Crystal  Symmetry  System  Method  Remark  Result
alpha-GeTe  R3m  Nb on Ge's site, in the growth that favours it most, with chemical potentials relative to the elements of -1.75 eV for Nb and 0 eV for Ge  r2SCAN+rVV10 with HSE06 band edges  not checked against measurements  formation energy (charge +2, Fermi level at VBM) 1.76 eV; formation energy (charge +1, Fermi level at VBM) 1.81 eV; formation energy (charge 0, Fermi level at VBM) 2.03 eV; formation energy (charge -2, Fermi level at VBM) 3.65 eV; formation energy (charge -3, Fermi level at VBM) 4.64 eV; formation energy with the Fermi level at midgap 2.03 eV
Cl_O in low-density a-InGaZnO4 (4.75 g/cm³)  -  oxygen site, original nearest neighbors: Ga 1.83 Å, Zn 2.00 Å, In 2.06 Å  DD-PBE0  a learned potential made the glass; not checked against measurements; one site in one model; the ion has left its site, so it's more like an interstitial near a neutral vacancy  charge-state transition level (1+/1-) under the CBM 0.32 eV
4H-SiC  P63mc  W on Si's site, on the 2a site with 4 C neighbours at a mean 1.88 Å  r²SCAN  the spin is unsure  unpaired-spin count for q = +2 0.0; unpaired-spin count for q = +1 1; unpaired-spin count for q = 0 2; on-site magnetic moment of W in the +1 charge state, integrated over the PAW sphere 0.76 Bohr magnetons; on-site magnetic moment of W in the 0 charge state, integrated over the PAW sphere 1.52 Bohr magnetons
molybdenum thermal ALD on the Mo(110) surface by alternating MoBr4 and CH3CH(CH3)OH pulses  -  doses: 10 Pa for 2 s then 100 Pa for 10 s, with 5 s purges  a mean-field microkinetic model on rev-vdW-DF2 (worse than guessing on published processes)  this model missed its lab check; no growth of Mo; that may be false, as this functional puts deposition too far uphill  net areal density of Mo atoms added per cycle at 200 °C 0.00 atoms/nm²; net areal density of Mo atoms added per cycle at 300 °C 0.00 atoms/nm²; net areal density of Mo atoms added per cycle at 400 °C 0.053 atoms/nm²